With PBEsol, we obtain for Fe1 Ga5 Lu1 (No. 123) (remark: without LO-TO splitting) a top optical phonon of 284 cm-1.